- Si$_9$O$_{17}$ [P3$_1$, no. 144]: r²SCAN calculated band gap 2.81 eV
- VNiPt$_2$ [Pmmn, no. 59], (101) slab, nonmagnetic calculation: r²SCAN workfunction 4.36 eV
- Cs$_2$La$_2$S$_3$ [P-6m2, no. 187]: r2SCAN+rVV10 (remark: the magnetic order is undecided) net magnetic moment μ 0.08 μ_B/atom
- Cs$_4$CuInGe$_2$S$_8$ [C2, no. 5]: HSEsol calculated E$_g$ (direct) 3.45 eV, calculated fundamental gap including spin–orbit effects 3.35 eV, density 3.80 g/cm^3, signed distance to the hull of all other phases (positive above) 76 meV atom⁻¹
- Hf10Ge4Si8SbTe [Pmmn]: r²SCAN net magnetic moment μ 0.00 μ_B/atom
- NaB$_6$ [Cmmm, no. 65]: r²SCAN calculated band gap 1.23 eV
- CsInSb [C2/m]: r2SCAN+rVV10 E$_{form}$ -0.52 eV/atom
- Sc$_3$TiAs$_4$ [R-3m, no. 166], (11-20) slab: r²SCAN (remark: on (11−20), next to As, Sc and Ti) H$_2$ dissociation barrier relative to the adsorbed molecule at the r2SCAN level 0.25 eV, r2SCAN saddle-point energy for H$_2$ dissociation -0.04 eV, r2SCAN final-state (FS) energy of H$_2$ split into neighbouring adsorbates -0.25 eV